Computed values

crystal; symmetry; functional; elastic shear modulus [GPa]; Young's modulus of elasticity [GPa]
Al₂Ag₄Y; I4/mmm, tetragonal; r2SCAN meta-GGA; 37; 98
YNa₂KI₆; R3, rhombohedral; r²SCAN+rVV10; 6; 15
Ir4ZnB3; Pmmm; r2SCAN meta-GGA; 93; 250
CrYTeO₆; P3̄1c, trigonal; r2SCAN meta-GGA; 80; 205
Fe₄Cu₃LaO₁₂; Im3̄, cubic; r²SCAN+U; 102; 262
Sr2Cu2VF12; P-1; r²SCAN+U; 18; 48
Ag₈CeTe₆; R3̄, rhombohedral; r²SCAN+rVV10; 15.6; 41
ZnCdTe₂; I4̄2d, tetragonal; r²SCAN+rVV10; 19; 49